Calculations on Na2CdCl2Br2 (space group I4/mmm) with SOGGA yield a frequency of the lowest Γ-point optical mode (negative values denote imaginary frequencies) of -74.50 cm⁻¹, a mean electronic dielectric constant ε∞ of 3.200, a direction-averaged n(0) of 1.789 and a Δn (ne − no) of 0.009.